Crystal, Space group, Case, Method, Remark, Isotropic hyperfine interaction with the ²⁹Si nucleus [MHz], b(²⁹Si) (A∥ = a + 2b) [MHz]
diamond cubic Si, Fd-3m, "B on Si's site next to a vacancy of Si, charge 0, spin 1/2, about Cs symmetry, nucleus: Si with 4 Si at 2.36 Å, 5.9 Å from the atom with the most spin, mean of 2 alike", PBEsol on HSE06 geometries, the isotropic part lacks core polarization, -13.4, -2.00
4H-SiC, P63mc, "O on C's site next to interstitial F, 4H polytype, charge 0, spin 1/2, on the quasi-cubic site of C, about Cs symmetry, nucleus: Si with 4 C at 1.87 to 1.89 Å, 2.73 Å from the atom with the most spin, mean of 2 alike", HSE06, the isotropic part lacks core polarization, -8.28, -1.82